antiperovskite La3AlN / DFT (PBEsol) / volume: 25.4 Å³/atom